With r2SCAN, we obtain for the (031) surface of CaAuSi (space group Imm2) an E_surf of 0.99 J/m^2.
Calculations on the (0001) surface of LiLa2Ir3 (space group R-3m) with PBE yield an E_surf of 1.09 J/m^2.